Computed values

formula, system, functional, remark, energy of dissociation at 0 K [eV]
gas-phase release of a singly charged oxygen cation from S(O)H⁺ to form SH, -, ωB97M-V//ωB97X-D3(BJ), "not checked against measurements; unsure, as CCSD(T) disagrees", 8.04
gas-phase dissociation Rh(hfac)(C2H4)2⁺ → Rh(C2H4)2⁺ + hfac, hfac: hexafluoroacetylacetonato, ωB97M-V//ωB97X-D3(BJ), not checked against measurements; a ground state's spin is unsure, 3.17
the gas-phase dissociation Ru(CO)2(NH3)⁺ → Ru(CO)2 + NH3⁺, -, ωB97M-V//ωB97X-D3(BJ), "not checked against measurements; unsure, as CCSD(T) disagrees", 5.10
the gas-phase dissociation CF3CH=CHF⁺ → CF3CCHF⁺ (rearranged) + H, "parent molecule: (E)-1,3,3,3-tetrafluoropropene", ωB97M-V//ωB97X-D3(BJ), not checked against measurements, 1.98
the gas-phase dissociation HfHF3⁻ → HfHF2⁻ + F, -, ωB97M-V//ωB97X-D3(BJ), not checked against measurements, 6.48
the gas-phase dissociation EtNH2⁺ → C2H5⁺ + NH2, parent molecule: ethylamine, ωB97M-V//ωB97X-D3(BJ), not checked against measurements, 2.87
the gas-phase dissociation GeMe2Et⁺ → GeMeEt⁺ + CH3, -, ωB97M-V//ωB97X-D3(BJ), not checked against measurements, 3.55
gas-phase dissociation MoCp2F2⁻ (rearranged) → MoCp2F⁻ + F, -, ωB97M-V//ωB97X-D3(BJ), not checked against measurements, 4.29